Calculated properties

* RbCuAlN2 (P-4m2), +1% biaxial strain in the (001) plane: r2SCAN meta-GGA net spin moment 0.2 μB per atom
* Mg3 O4 Sn1 (No. 221): DFT (PBEsol) V/N 12 Å³/atom
* cubic CsSnBr3: DFT (PBEsol) bulk modulus B0 22 GPa
* ordered Sb2Se0.75Te0.25 (No. 156), biaxially strained by -3.6% in the (0001) plane: r2SCAN meta-GGA strain component in the direction normal to (0001) 5.979 %
* w-BN (P63mc): DFT-LDA calculated energy gap 5.0 eV [measured: BN (hexagonal, P63/mmc): band gap 6.4 eV (approximate)]
* WMo (Cmmm), -1% biaxial strain in the (010) plane: DFT (PBE) first-shell W bond distance (max.) 2.757 Å, strain component in the direction normal to (010) 0.923 %
* Ba1 O3 Ta1 (No. 221): DFT (PBEsol) ρ 9.003 g/cc, average nearest-neighbour interatomic distance 2.205 Å, a-axis length 4.073 Å, mean distance between the tantalum site and the 6 closest atoms 2.036 Å
* Cl1 I2 Na3 (No. 164), (0001) biaxial strain, ε∥ = +3%, ε⊥ = 0: DFT-LDA calculated Eg (direct) 2.953 eV
* C1 N2 Ta3 (No. 38), uniaxial [010] strain of +0.75%: DFT (PBEsol) density of states within about 0.4 eV of the Fermi energy 0.229 states/eV per atom, E_strained − E_unstrained 0.724 meV atom⁻¹, axial stress under uniaxial loading (tensile positive) 3.049 GPa
* hcp Ag (P63/mmc): DFT (PBE) density of states within about 0.2 eV of the Fermi energy 0.284 states/eV per atom, avg. Fermi velocity vF 13.45 10⁵ m/s
* Mn1 S2 Se2 Ti2 (No. 12): r2SCAN+rVV10 (remark: doubtful: it includes the strain energy of another functional's geometry) enthalpy of formation -1.4 eV atom⁻¹
* Al1 B1 N2 (No. 156): DFT (PBEsol) c33 639.5 GPa, c44 118.6 GPa, Poisson's ratio (Hill) 0.264, empirically estimated Vickers hardness 21.38 GPa, longitudinal wave velocity of the polycrystalline aggregate 11.53 km/s, transverse elastic wave velocity in the polycrystal 6.524 km/s